MgRh2Zn8 (space group C2/m) | r2SCAN meta-GGA | volume-normalised absorption cross-section of a small spherical particle in water over 400–700 nm 17 μm²/μm³ | volume-normalised absorption cross-section of a small spherical particle in water over 700–1350 nm 4.3 μm²/μm³
C3Mo2P3Ti4 (space group C2/c) | r2SCAN meta-GGA | volume-normalised absorption cross-section of a small spherical particle in water over 400–700 nm 12 μm²/μm³ | volume-normalised absorption cross-section of a small spherical particle in water over 700–1350 nm 4.7 μm²/μm³
MgHfIrPt (space group F-43m) | r2SCAN meta-GGA | volume-normalised absorption cross-section of a small spherical particle in water over 400–700 nm 24 μm²/μm³ | volume-normalised absorption cross-section of a small spherical particle in water over 700–1350 nm 4.7 μm²/μm³
Al3Hf12Sn (space group P4/mmm) | r2SCAN meta-GGA | volume-normalised absorption cross-section of a small spherical particle in water over 400–700 nm 14 μm²/μm³ | volume-normalised absorption cross-section of a small spherical particle in water over 700–1350 nm 4.2 μm²/μm³
AsGePSn (space group P3m1) | r2SCAN+rVV10 | volume-normalised absorption cross-section of a small spherical particle in water over 400–700 nm 7.7 μm²/μm³ | volume-normalised absorption cross-section of a small spherical particle in water over 700–1350 nm 1.9 μm²/μm³
CuDySn (space group P63mc) | r2SCAN meta-GGA | volume-normalised absorption cross-section of a small spherical particle in water over 400–700 nm 13 μm²/μm³ | volume-normalised absorption cross-section of a small spherical particle in water over 700–1350 nm 2.7 μm²/μm³
Pd6SrTi (space group P4/mmm) | r2SCAN meta-GGA | volume-normalised absorption cross-section of a small spherical particle in water over 400–700 nm 13 μm²/μm³ | volume-normalised absorption cross-section of a small spherical particle in water over 700–1350 nm 2.7 μm²/μm³
PdSr3Zn (space group P21/m) | r2SCAN meta-GGA | volume-normalised absorption cross-section of a small spherical particle in water over 400–700 nm 40 μm²/μm³ | volume-normalised absorption cross-section of a small spherical particle in water over 700–1350 nm 9.6 μm²/μm³
PSeU (space group P4/nmm) | r2SCAN meta-GGA | volume-normalised absorption cross-section of a small spherical particle in water over 400–700 nm 15 μm²/μm³ | volume-normalised absorption cross-section of a small spherical particle in water over 700–1350 nm 6.6 μm²/μm³
La4Co2Ag (space group Cmcm) | r2SCAN meta-GGA | volume-normalised absorption cross-section of a small spherical particle in water over 400–700 nm 18 μm²/μm³ | volume-normalised absorption cross-section of a small spherical particle in water over 700–1350 nm 4.4 μm²/μm³
LuPdSn (space group P-62m) | r2SCAN meta-GGA | volume-normalised absorption cross-section of a small spherical particle in water over 400–700 nm 15 μm²/μm³ | volume-normalised absorption cross-section of a small spherical particle in water over 700–1350 nm 3.0 μm²/μm³
AsAu2Ba2Sb (space group P-6m2) | r2SCAN+rVV10 | volume-normalised absorption cross-section of a small spherical particle in water over 400–700 nm 14 μm²/μm³ | volume-normalised absorption cross-section of a small spherical particle in water over 700–1350 nm 2.4 μm²/μm³
Al2IrPd (space group P4/mmm) | r2SCAN meta-GGA | volume-normalised absorption cross-section of a small spherical particle in water over 400–700 nm 26 μm²/μm³ | volume-normalised absorption cross-section of a small spherical particle in water over 700–1350 nm 6.1 μm²/μm³
Ge6Rh4Sc (space group I-42m) | r2SCAN meta-GGA | volume-normalised absorption cross-section of a small spherical particle in water over 400–700 nm 9.9 μm²/μm³ | volume-normalised absorption cross-section of a small spherical particle in water over 700–1350 nm 5.0 μm²/μm³
Al3AuMg2 (space group P63/mmc) | r2SCAN meta-GGA | volume-normalised absorption cross-section of a small spherical particle in water over 400–700 nm 8.5 μm²/μm³ | volume-normalised absorption cross-section of a small spherical particle in water over 700–1350 nm 2.5 μm²/μm³
BaIn5Y4 (space group P4/mmm) | r2SCAN meta-GGA | volume-normalised absorption cross-section of a small spherical particle in water over 400–700 nm 16 μm²/μm³ | volume-normalised absorption cross-section of a small spherical particle in water over 700–1350 nm 4.7 μm²/μm³
Ga5Lu3Ni (space group P-62m) | r2SCAN meta-GGA | volume-normalised absorption cross-section of a small spherical particle in water over 400–700 nm 12 μm²/μm³ | volume-normalised absorption cross-section of a small spherical particle in water over 700–1350 nm 3.8 μm²/μm³
Y3ScP4 (space group Cmmm) | r2SCAN meta-GGA | volume-normalised absorption cross-section of a small spherical particle in water over 400–700 nm 12 μm²/μm³ | volume-normalised absorption cross-section of a small spherical particle in water over 700–1350 nm 4.1 μm²/μm³
HfNiPtRh (space group Pmmm) | r2SCAN meta-GGA | volume-normalised absorption cross-section of a small spherical particle in water over 400–700 nm 7.1 μm²/μm³ | volume-normalised absorption cross-section of a small spherical particle in water over 700–1350 nm 3.7 μm²/μm³
GeSiTi (space group Fdd2) | r2SCAN meta-GGA | volume-normalised absorption cross-section of a small spherical particle in water over 400–700 nm 10 μm²/μm³ | volume-normalised absorption cross-section of a small spherical particle in water over 700–1350 nm 5.3 μm²/μm³
Ag5Ca4Sc (space group P4/mmm) | r2SCAN meta-GGA | volume-normalised absorption cross-section of a small spherical particle in water over 400–700 nm 45 μm²/μm³ | volume-normalised absorption cross-section of a small spherical particle in water over 700–1350 nm 7.4 μm²/μm³
ScTiZn2 (space group Fm-3m) | r2SCAN meta-GGA | volume-normalised absorption cross-section of a small spherical particle in water over 400–700 nm 17 μm²/μm³ | volume-normalised absorption cross-section of a small spherical particle in water over 700–1350 nm 5.4 μm²/μm³
CoP2Ta (space group Pnma) | r2SCAN meta-GGA | volume-normalised absorption cross-section of a small spherical particle in water over 400–700 nm 12 μm²/μm³ | volume-normalised absorption cross-section of a small spherical particle in water over 700–1350 nm 5.9 μm²/μm³
Fe6GaGe (space group P-6m2) | r2SCAN meta-GGA | volume-normalised absorption cross-section of a small spherical particle in water over 400–700 nm 15 μm²/μm³ | volume-normalised absorption cross-section of a small spherical particle in water over 700–1350 nm 5.6 μm²/μm³